First-principles data

Compound & Space group & System & Theory & Remark & Result \\
\hline
dinickel boride & I4/mcm, no. 140 & - & r2SCAN+rVV10 & - & D(E) averaged from about 0.4 eV below to about 0.4 eV above E$_{F}$ 0.621 states/eV per atom \\
Fe$_{3}$Mn$_{2}$Pd(0 1 0) surface & C2/m, no. 12 & t$_{film}$ = 7.0 Å & HSE06 & - & calculated electronic band gap 0.00 eV \\
C$_{2}$HfN$_{3}$Ti$_{4}$ & R3m, no. 160 & Sn substituting for Ti (Sn$_{Ti}$) (site 3 of 4), 1 out of 16 & r2SCAN+SOC & doubtful: it includes the strain energy of another functional's geometry & ΔE$_{sub}$ 6.44 eV \\
AsPdY & - & (100) slab, approximately 14 Å thick, indexed in the ordered unit cell, with Tb on the outermost Y sites & PBEsol & - & average nearest-neighbor distance 2.655 Å; thickness d from the bottommost to the topmost atom 13.16 Å; nearest-neighbour distance from a substitution site to the rest of the slab 2.715 Å \\
Al$_{5}$SnSr$_{5}$ & P$\bar{6}$m2, no. 187 & Hg substituting for Al (Hg$_{Al}$) (3-fold site), 1 out of 20 & HSE06 & doubtful & ΔE$_{sub}$ -0.34 eV \\
Fe$_{6}$Ge$_{6}$Zr(10$\bar{1}$1) surface & P6/mmm, no. 191 & t$_{film}$ = 7.6 Å & r2SCAN & not the ground state; doubtful & γ$_{surf}$ 1.41 J m-2 \\
AgBr$_{6}$Ca$_{2}$Na & R3, no. 146 & Mg substituting for Ca (Mg$_{Ca}$) (site 1 of 2), 1 out of 6 & GAM & doubtful: it includes the strain energy of another functional's geometry & ΔE$_{sub}$ 2.18 eV \\
CdGeK$_{2}$O$_{4}$ & I$\bar{4}$, no. 82 & - & SevenNet-0 (machine-learned potential) & doubtful: it relaxed to a cell whose proportions differ from the given one's by over 8% & elastic tensor component C$_{44}$ 25.77 GPa; Hill-averaged Poisson ratio 0.351; polycrystalline longitudinal sound velocity 4.036 km s⁻¹; polycrystalline transverse sound velocity 1.932 km s⁻¹; elastic Debye temperature θ$_{D}$ 248.3 K \\